DFT results

hexagonal cesium lanthanum oxide CsLaO2 [P6_3/mmc]
functional: r2SCAN meta-GGA
ΔEf: -2.81 eV per atom

trigonal RaPbTeO6 [P312]
functional: DFT-LDA
remark: doubtful: it includes the strain energy of another functional's geometry
ΔEf: -1.83 eV per atom

rhombohedral yttrium scandium arsenide YScAs2 [R-3m]
functional: HSE06 hybrid DFT
remark: doubtful: it includes the strain energy of another functional's geometry
ΔEf: -1.71 eV per atom

rhombohedral Sc2SeTe [R-3m]
functional: MACE-MPA-0 (machine-learned potential)
ΔEf: -1.39 eV per atom

monoclinic Mg6SSe5 [C2/m]
functional: DFT-LDA
ΔEf: -1.34 eV per atom

rhombohedral Ca-Pd-Au-Zn compound CaPdAuZn [R3m]
functional: PET-MAD-S 1.6 (machine-learned potential)
ΔEf: -0.63 eV per atom

trigonal Ti5NbC3N3 [P3m1]
functional: DFT (PBEsol)
ΔEf: -1.37 eV per atom

monoclinic Na3La3S3Te2Se [Cm]
functional: BEEF-vdW
ΔEf: -1.74 eV per atom

monoclinic Bi3AsS2Se4 [Cm]
functional: BEEF-vdW
ΔEf: -0.33 eV per atom

LuTaP2 [P63/mmc]
functional: HSE06 hybrid DFT
ΔEf: -1.26 eV per atom

SrRuIrSe6 [P312]
functional: optB88-vdW
ΔEf: -0.50 eV per atom

monoclinic lutetium indium niobium oxide LuInNb2O8 [Cm]
functional: DFT (PBEsol)
ΔEf: -2.70 eV per atom

triclinic CdZnSi2Sb3P [P1]
functional: DFT-LDA
ΔEf: 0.01 eV per atom

tetragonal In-Ga-Bi compound In3GaBi4 [I-42m]
functional: DFT-LDA
ΔEf: 0.03 eV per atom

hexagonal Ti-Nb-Al compound Ti2NbAl3 [P-6m2]
functional: vdW-DF3-opt1
remark: doubtful: it includes the strain energy of another functional's geometry
ΔEf: -0.23 eV per atom

orthorhombic cesium platinum hydride CsPtH2 [Cmcm]
functional: OFR2
ΔEf: -0.33 eV per atom